{"formula": "methyl dimethylthioborinate at a temperature of 150 °C", "xc": "B3LYP-D3(BJ) saddle energies with OrbMol vibrations in transition-state theory and a hole-coating simulation", "log10 of the exposure required to coat the hole, in Pa·s": 7.74}
{"formula": "BCl3 molecule at 100 °C", "xc": "B3LYP-D3(BJ) saddle energies with OrbMol vibrations in transition-state theory and a hole-coating simulation", "log10 of the exposure required to coat the hole, in Pa·s": 1.59, "log₁₀ of the slower surface's fractional coverage θ_slow": -4.19}
{"formula": "(dimethylamino)dimethylgermane at 200 °C", "xc": "B3LYP-D3(BJ) saddle energies with OrbMol vibrations in transition-state theory and a hole-coating simulation", "log10 of the exposure required to coat the hole, in Pa·s": 1.87, "log₁₀ of the slower surface's fractional coverage θ_slow": -9.03}
{"formula": "SiHMe2(OiPr), 210 °C", "xc": "B3LYP-D3(BJ) saddle energies with OrbMol vibrations in transition-state theory and a hole-coating simulation", "log10 of the exposure required to coat the hole, in Pa·s": 11.1, "log₁₀ of the slower surface's fractional coverage θ_slow": -4.29}
{"formula": "F3SiNHCH3 (T = 200 °C)", "xc": "B3LYP-D3(BJ) saddle energies with OrbMol vibrations in transition-state theory and a hole-coating simulation", "log10 of the exposure required to coat the hole, in Pa·s": 7.91, "log₁₀ of the slower surface's fractional coverage θ_slow": -1.78}
{"formula": "MeSn(NMe2)2(NHiPr) at 150 °C", "xc": "B3LYP-D3(BJ) saddle energies with OrbMol vibrations in transition-state theory and a hole-coating simulation", "log10 of the exposure required to coat the hole, in Pa·s": 1.51, "log₁₀ of the slower surface's fractional coverage θ_slow": -3.14}
{"formula": "SiMe3(OiPr), 220 °C", "xc": "B3LYP-D3(BJ) saddle energies with OrbMol vibrations in transition-state theory and a hole-coating simulation", "log10 of the exposure required to coat the hole, in Pa·s": 13.2, "log₁₀ of the slower surface's fractional coverage θ_slow": -2.74}
{"formula": "SiHMe2(OMe), 200 °C", "xc": "B3LYP-D3(BJ) saddle energies with OrbMol vibrations in transition-state theory and a hole-coating simulation", "log10 of the exposure required to coat the hole, in Pa·s": 11.3, "log₁₀ of the slower surface's fractional coverage θ_slow": -3.10}
{"formula": "SiCl4 molecule at 150 °C", "xc": "B3LYP-D3(BJ) saddle energies with OrbMol vibrations in transition-state theory and a hole-coating simulation", "log10 of the exposure required to coat the hole, in Pa·s": 6.06, "log₁₀ of the slower surface's fractional coverage θ_slow": -4.44}
{"formula": "SiHMe2(NMe2), 150 °C", "xc": "B3LYP-D3(BJ) saddle energies with OrbMol vibrations in transition-state theory and a hole-coating simulation", "log10 of the exposure required to coat the hole, in Pa·s": 4.64, "log₁₀ of the slower surface's fractional coverage θ_slow": -8.94}